Simulation summary

boron monoarsenide (F4̄3m), (111)[112̄] shear superimposed on a constant hydrostatic tensile stress of 2 GPa, other stress components relaxed, stress and strain relative to the hydrostatic state
functional: DFT-r2SCAN
length of the most stretched B–As bond at 38.5% shear strain: 2.215 Å
length of the most stretched B–As bond at 42% shear strain: 2.239 Å
length of the most stretched B–As bond at 45.5% shear strain: 2.264 Å